Calculated properties

| crystal | symmetry | system | theory | remark | result |
|---|---|---|---|---|---|
| a-In–Ga–Zn–O with cation ratio In:Ga:Zn = 1:1:4 | - | O atom (bonded to 1 In, 1 Ga and 2 Zn; 3.63 Å from the defect) at interstitial H (charge -1; as a hydroxyl; nearest metals Ga at 2.4 Å, Ga at 2.6 Å, Ga at 2.6 Å, Zn at 2.7 Å and Zn at 2.8 Å) | LAK on r2SCAN geometries | such values missed their lab check; a learned potential made the glass; it may ionize in a larger cell; metals trap two of the electrons, and in HSE06 such forms are almost never as stable as charge +1; includes a lasting rearrangement of the glass | quadrupole coupling C_Q of ¹⁷O -2.20 MHz |
| splitting of AlH(CH3)2F* into AlH(CH3)F* + CH3* on the mixed aluminum/ruthenium-terminated RuAl(110) surface | - | - | harmonic transition-state theory on rev-vdW-DF2 | this method missed its lab check on barriers | log10 of the forward rate constant in s⁻¹ (200 °C) 10.7; log10 of the forward rate constant in s⁻¹ (300 °C) 11.0; log10 of the forward rate constant in s⁻¹ (400 °C) 11.2; log10 of the backward rate constant in s⁻¹ (300 °C, per site at unit coverages) 2.7 |
| short-circuited CoSi2/o-Hf0.5Zr0.5O2/CoSi2 heterostructure (polar Pca2_1 phase, Si-terminated electrodes, all layers (001)-oriented) | - | 8 cation planes thick, ordered alloy, fluorite-type CoSi2 strained to fit the film, abrupt single-domain model, polarization counted from cubic fluorite, with 1/2 F added for each outermost cation at its top interface, polarized toward the top interface | r2SCAN+rVV10 | not checked against measurements | mean out-of-plane polar cation-anion offset in the bulk 0.29 Å |
| H-terminated Ge(111) with one H per top-layer Ge atom | - | etch step (*Ge)GeH2(OH) + H(g) → *Ge• + GeH3(OH)(g) (H• breaking the last Ge-Ge back bond), 1.25 nm² slab cell | HSE06-D3(BJ)//r2SCAN+rVV10 with a CCSD(T) cluster correction | not checked against measurements | adsorption energy before reaction (negative if bound) 0.00 eV; reaction energy (from the separated reactants to the separated products) -0.86 eV; reaction energy (from the separated reactants to the adsorbed products, before desorption) -1.16 eV; desorption energy of the gaseous product 0.30 eV |
| reaction Pt(CH2)(CH3)(cod)* → Pt(CH3)(cod)* + CH2* on Pt(111) | - | cod: 1,5-cyclooctadiene | optB88-vdW//rev-vdW-DF2 | this method puts whole depositions too far uphill; an adsorbate's ring lies on the surface, and has nearly left its metal | reaction energy (each species adsorbed separately) -0.35 eV |
| amorphous In-Zn oxide (In:Zn = 2:1) | - | Zn atom (bonded to 4 O; 3.90 Å from the defect) at two interstitial H from a split H2 (charge 0; as one H on metal and a hydroxyl; the metals nearest to either H are Zn at 1.8 Å, In at 2.0 Å, Zn at 2.5 Å, In at 2.6 Å and In at 2.6 Å) | LAK on r2SCAN geometries | such values missed their lab check; a learned potential made the glass | quadrupole coupling C_Q of ⁶⁷Zn -18.7 MHz |
| gaseous Ru(acac)(cod) | - | name: (acetylacetonato)(1,5-cyclooctadiene)ruthenium | binary-encounter-Bethe (BEB) theory on G0W0 levels//ωB97X-D3(BJ) | not checked against measurements | total electron-impact ionization cross section at 50 eV 43.9 Å²; total electron-impact ionization cross section at 70 eV 46.2 Å²; total electron-impact ionization cross section at 100 eV 44.9 Å²; total electron-impact ionization cross section at 200 eV 35.7 Å²; total electron-impact ionization cross section at 500 eV 21.0 Å²; total electron-impact ionization cross section at 1000 eV 12.7 Å² |
| interstitial H in amorphous In-Sn-Zn-O with an In:Sn:Zn atomic ratio of 1:1:1 | - | averaged over O sites with 2 In + 1 Sn neighbours | r²SCAN | a learned potential made the glass; not checked against measurements | energy relative to the average O site (charge +1) -0.03 eV |
| atomic N on the Si/Ti-terminated TiSi(210) surface | - | axes b < c < a, 1.0 N atoms/nm², most stable site | RPBE on rescaled rev-vdW-DF2 geometries | the same calculation in rev-vdW-DF2 missed its lab check on pure metals | adsorption energy (N taken from gaseous NH3 minus 3/2 H2, negative if exothermic) 0.03 eV |
| CHCHCCHC/MoSi2(110) (tetragonal phase, Mo/Si-terminated) | - | - | rev-vdW-DF2 | - | shortest bond from adsorbate C to surface Si 1.85 Å; shortest bond from adsorbate C to surface Mo 2.27 Å; longest C-C bond length within the adsorbate 1.46 Å; C-H bond length within the adsorbate 1.10 Å |
| MgO | - | iron interstitial migration, path: the lowest for long-range travel, charge +2 | PBEsol | a rival form or path lies close; not checked against measurements | migration volume (positive if pressure raises the barrier) 1.0 Å³ |
| interstitial hydrogen in amorphous indium titanium oxide (In:Ti = 5:1) | - | q = -1, O–H group with O–In = 2.14, 2.19, 2.31 Å and H···O = 1.66 Å to the next O | r²SCAN | a learned potential made the glass; this method's wavenumbers just missed their lab check | harmonic O-H stretch wavenumber 3082 cm-1; O-H bond length 0.997 Å; Bader charge of H 0.61 e |
| a-In–Ga–Zn–O with cation ratio In:Ga:Zn = 1:2:1 | - | In atom (neighbours O at 2.11, 2.12, 2.17, 2.24 and 2.44 Å; nearest metal Ga at 3.10 Å; 2.47 Å from the defect) at an O vacancy with one H 3.4 Å away (charge 0; as H on metal; the missing O was bonded to 1 In, 2 Ga and 1 Zn; the metals nearest to the vacant site are In at 1.8 Å, Zn at 2.0 Å, Ga at 2.5 Å, Ga at 3.2 Å and Ga at 3.3 Å) | HSE06 on r2SCAN geometries | a learned potential made the glass; this form is never the stable one in HSE06 | net s spin on the atom (in its PAW sphere) 0.001 electrons; net p spin on the atom (in its PAW sphere) 0.001 electrons; net d spin on the atom (in its PAW sphere) 0.000 electrons |
| reaction MoH2Cp2* → MoHCp2* + H* on Mo(111) | - | - | harmonic transition-state theory on optB88-vdW//rev-vdW-DF2 | the same calculation in rev-vdW-DF2 missed its lab check on barriers; an adsorbate's ring lies on the surface, and has nearly left its metal; it probably has a faster way to split | log10 of the forward rate constant in s⁻¹ (200 °C) 13.0; log10 of the forward rate constant in s⁻¹ (300 °C) 13.0; log10 of the forward rate constant in s⁻¹ (400 °C) 13.1; log10 of the backward rate constant in s⁻¹ (300 °C, per site at unit coverages) 12.0 |
| Si2H6* dissociation into SiH3SiH2* and H* on Si-terminated NbSi2(10-12) with 6.5 preadsorbed Br atoms per nm² | - | slab cell with a surface area of 1.53 nm² | optB88-vdW//rev-vdW-DF2 | the same calculation in rev-vdW-DF2 missed its lab check on clean surfaces' barriers; the surface itself rearranges; the layer rearranges into a higher form than its reference, and a lower one may exist; an adsorbed state may be short-lived; the saddle has no imaginary mode on a rigid slab; DFT didn't follow the whole path | reverse activation barrier from the separately adsorbed products 0.96 eV |
| Ni3Si | Pm-3m, no. 221 | substitutional vanadium impurity at the nickel site, chemical-potential range limited by precipitation of the pure elements or by vacancies forming spontaneously, without other compounds as competing phases | optB86b-vdW on r2SCAN geometries | not checked against measurements | solution energy (Ni-rich, V from bulk V) 0.60 eV; solution energy (Si-rich, V from bulk V) -0.01 eV |
| initially bare Cu(111), then modified (added H: 18.2 per nm²) | - | recoil ejection of Cu from the surface, kick along the outward normal to the Cu atom, which has 9 Cu-Cu and 3 Cu-H bonds to the surface and lies 0.85 Å below the highest atom, 0.66 nm² cell at 0 K, one trajectory after a recoil of 5.688 eV | r2SCAN molecular dynamics | - | rise of the Cu (at 126.15 fs) 3.52 Å; rise of the Cu (at 167.95 fs) 4.01 Å |
| InAs | F-43m, no. 216 | fully relaxed (001)[100] shear deformation | r²SCAN | this method missed its lab check; the crystal gives way abruptly | ideal shear strength (first peak of the true stress) 8.93 GPa |
| single H atom on free-standing 1H-MoS2 (monolayer), O_S substitutional defect on the upper face | - | site reached on approach from above | r2SCAN+rVV10 | - | computed gap between the filled and empty levels at Γ (in a periodic sheet of 81 atoms) 0.10 eV |
| Al substituting for Mo at the coincidence interface of tetragonal MoSi2(110) with Ru(0001) | - | one solute atom per 1.24 nm², matched at 7:19 surface cells, rotated by 4.2°, Ru strained by 1.6% and 1.3% | r²SCAN | not checked against measurements; an idealized interface, with no sites tried inside the Ru; a lower structure may exist; a lower, rearranged form isn't counted; the conductor would break within itself first | free-surface segregation energy from a substitutional site in bulk MoSi2 (negative if bound) (solute on the Ru fracture surface) -2.94 eV |
| initially bare TiN(100), then modified (N replaced by 3 Cl: 1.4 per nm²) | - | recoil ejection of TiCl from the surface, kick along the outward normal to the group TiCl as a whole with ligands that it shared with its neighbours, which has 4 Ti-N and 3 Cl-Ti bonds to the surface and whose Ti lies 2.53 Å below the highest atom, 0.71 nm² cell at 0 K, one trajectory after a recoil of 9.946 eV | r2SCAN molecular dynamics | - | gain in potential energy (at 12.54 fs) 1.35 eV; gain in potential energy (at 22.66 fs) 2.38 eV; gain in potential energy (at 36.06 fs) 3.56 eV; gain in potential energy (at 51.05 fs) 4.51 eV; gain in potential energy (at 66.98 fs) 4.59 eV; gain in potential energy (at 83.24 fs) 4.71 eV |
| gas-phase reaction between Al(C2H5)3 and CF3 yielding Al(CH3CH)(C2H5)2 and CHF3 by abstraction | - | - | ωB97M-V//ωB97X-D3(BJ) | - | Eckart tunneling factor at the highest transition state (100 °C) 2.2; Eckart tunneling factor at the highest transition state (200 °C) 1.6; Eckart tunneling factor at the highest transition state (300 °C) 1.4; Eckart tunneling factor at the highest transition state (400 °C) 1.3 |
| amorphous In-Zn-O with In:Zn = 1:1 | - | Zn atom (bonded to 3 O; to 4 O without the defect; 2.35 Å from the defect) at an O vacancy (charge 0; the missing O was bonded to 1 In and 3 Zn; nearest metals In at 1.9 Å, Zn at 2.0 Å, Zn at 2.3 Å, Zn at 2.4 Å and In at 2.9 Å) | r²SCAN | such values missed their lab check; a learned potential made the glass; it may ionize in a larger cell | quadrupole coupling C_Q of ⁶⁷Zn 45.9 MHz; field-gradient asymmetry η 0.41 |
| Hf impurity in the Σ5 (001) twist GB of fcc Rh | - | one segregated atom for every 0.72 nm² of boundary | r²SCAN | only its sign was checked against measurements | Rice-Wang change in the work of separation per solute atom (negative if embrittling) (solute left where the cleavage finds it) 0.34 eV; change in the work of separation per area (solute left where the cleavage finds it) 0.08 J/m² |